formula, symmetry, system, theory, result, expt.
NaScTi15O32, Pmm2, "gap: HSE06, wavelength: 589, thickness: 500", r²SCAN with independent particles and HSE06's gap, polarization anisotropy of the absorption onset 0.42 eV; α(589 nm) 0.00 per μm; maximum theoretical power conversion efficiency (PCE) of a solar absorber layer 500 nm thick 0.0 %; high-frequency dielectric constant ε∞ in the independent-particle approximation 3.88; Abbe number Vd 24.0, -
MgMoO4, P-1, -, r²SCAN+U, bulk modulus B0 71 GPa, -
TlPb2LaSnSe4S, P63mc, -, r2SCAN, magnetic moment 0.00 μB/atom, -
ZnGeN2 (zinc germanium dinitride), Pmc21, -, HSE06, ΔHf -0.23 eV atom⁻¹, -
4H-aluminium nitride, -, temperature: 300, r2SCAN, c-axis lattice thermal conductivity at 300 K from the Boltzmann transport equation with r2SCAN 207.30 W/mK, "AlN (2H, P63mc): thermal conductivity = 2.85 W/(cm K)"
AgIn, Cmcm, -, r²SCAN+rVV10, density ρ 9.03 g/cc; E_compound − E_competing phases 36 meV per atom; atomization energy per atom 2.93 eV atom⁻¹; DOS(EF) 0.29 per eV per atom, -
IrPt, R-3m, -, r2SCAN, density ρ 21.80 g/cc; E_compound − E_competing phases 25 meV per atom; atomization energy per atom 6.38 eV atom⁻¹; DOS(EF) 1.24 per eV per atom, -
Ba3Al6Ge2O16, P1, -, HSE06, calculated Eg (direct) 5.58 eV; calculated fundamental gap including spin–orbit effects 5.45 eV, -
LaBi2O3Cl3, P4/nmm, "wavelength: 248, thickness: 2000, diameter: 80, bias: 5, gap: HSE06, bands: semilocal", "HSE06, with r²SCAN's spin-orbit correction", calculated photodiode band gap 2.99 eV, -
BaSr5O6, C2/m, -, r2SCAN, "r2SCAN-BTE κl ∥ a at 300 K 4.91 W/mK; b-axis κl at T = 300 K obtained by solving the BTE with the r²SCAN functional 4.74 W/mK; c-axis lattice thermal conductivity at 300 K from the Boltzmann transport equation with r2SCAN 4.92 W/mK; phonon mean free path at 50% cumulative lattice thermal conductivity at 300 K (BTE, r2SCAN) 55.4 nm; κL (avg., isotopically pure, 300 K, r2SCAN-BTE) 4.84 W/mK; four-phonon (4ph) share of scattering among the phonons responsible for heat transport at 300 K from the Peierls–Boltzmann equation in r2SCAN 8.4 %", -
MgCdZnAs2, I41/acd, (001) surface, r2SCAN, γ_surf 0.59 J/m2, -
Cs2RbAg2GaS4, P21/c, temperature: 300, "Boltzmann equation in PET-MAD, on a structure that the potential relaxed and DFT didn't", "relative coherence contribution to the lattice thermal conductivity at 300 K (BTE, machine-learned potential) 50.69 %; relative contribution of four-phonon processes to the scattering of heat-carrying modes at 300 K, from the Boltzmann transport equation with a machine-learned potential 13.1 %; thermal-conductivity-weighted median phonon mean free path at 300 K from the BTE with a machine-learning interatomic potential 4.5 nm; lattice thermal conductivity along the a axis at 300 K from the Boltzmann transport equation with a machine learning interatomic potential 0.30 W/mK; MLIP-BTE κl ∥ b at 300 K 0.29 W/mK; c-axis lattice thermal conductivity at 300 K from the Boltzmann transport equation with a machine-learned potential 0.22 W/mK", -
Mg2Al3O6, I-43m, gap: G0W0, "the Bethe-Salpeter equation (on r²SCAN's bands, from G0W0's gap), with any spin-orbit correction", "optical gap (first bright exciton, SOC-corrected) 3.26 eV", -
Li4Al20O31, P1, -, r2SCAN, magnetic moment 0.00 μB/atom, -
Rb7Na3Er4(IO3)F21, R3m, -, "derived from HSE06, and from the Bethe-Salpeter equation (on r²SCAN's bands, from G0W0's gap), with any spin-orbit correction", "optical gap (first bright exciton, SOC-corrected) 5.86 eV", -
ordered HgAs0.75P1.25, P1, -, r²SCAN's bands fitted to HSE06's (with spin-orbit coupling), HSE06+SOC band gap of the bands used 1.00 eV, -
cristobalite-like germanium(IV) selenide, I-42d, -, Boltzmann equation in r²SCAN+rVV10, "relative coherence contribution to the lattice thermal conductivity at 300 K (BTE, r2SCAN) 2.00 %; ratio of maximum to minimum directional lattice thermal conductivity at 300 K from the Boltzmann transport equation with the r2SCAN functional 1.57; vdW-corrected r2SCAN phonon thermal conductivity κph in the direction of poorest heat conduction at 300 K 3.00 W/mK; mean relative spectral width of the phonon modes at 300 K from Boltzmann transport theory at the r²SCAN level 0.90 %; orientation-averaged phonon thermal conductivity at 300 K from r²SCAN Boltzmann transport calculations 3.60 W/mK", -
Lu2IBr5, Fdd2, -, r2SCAN, shear elastic modulus 6 GPa; elastic modulus 15 GPa, -
CaMnB4(2 1 0) surface, P4/mmm, -, r2SCAN, γ_surf 1.90 J/m2, -
La2IrB2, Immm, -, PBEsol, magnetic moment 0.00 μB/atom, -
Li3NiIr5Zn(2 0 -1) surface, Cm, non-spin-polarized, PBEsol, γ_surf 1.85 J/m2, -
Cr3Ga, Fm-3m, -, r2SCAN, shear elastic modulus 98 GPa; elastic modulus 228 GPa, -
CdTe2, Pa-3, temperature: 300, Boltzmann equation in the hybrid HSE06, "phonon ⟨Γ/ω⟩ at 300 K (HSE06, BTE) 8.45 %", -
PaRu3C, Pm-3m, -, r²SCAN+rVV10, V/N 14.2 Å³/atom, -
C8H8BNF2, P21, -, r²SCAN+D4, bulk modulus B0 11 GPa, -
BeSiO3, R-3c, -, r2SCAN, magnetic moment 0.00 μB/atom, -
CuCdBeGaTe4, I-4, -, r²SCAN+rVV10, shear elastic modulus 26 GPa; elastic modulus 67 GPa, -
LiCuBeSiS4, I-4, -, HSE06, calculated band gap 3.52 eV, -
Hf2TaPt6, P4/mmm, -, "r²SCAN, with independent particles", film extinction coefficient at 365 nm 3.20; real part of the film's complex refractive index at 365 nm 3.05, -
TlCu3S2, P-3m1, "temperature: 900, carriers: holes, doping: 19", r2SCAN, "AMSET-calculated p-type mobility at 900 K along the axis with the second-highest mobility 3 cm2/V·s; POP share of the total hole scattering rate at 900 K (pure crystal) 98 %; hole POP scattering rate at 900 K (undoped crystal) 635.6 per ps; AMSET-calculated mobility at 900 K for a hole concentration of 10¹⁹ cm⁻³ 2 cm2/V·s; hole conductivity σp from AMSET (10¹⁹ holes/cm³, 900 K) 4 S/cm; peak thermoelectric power factor (PF) for holes along the most favorable axis calculated with AMSET at 900 K 13.6 μW/(cm K²)", -
ReSiB3As4, P3m1, -, HSE06, calculated band gap 0.87 eV, -
Zr11VO24, P1, -, derived from displacements and Berry phases for the dielectric response (r²SCAN+U), lowest polar phonon frequency 160 1/cm, -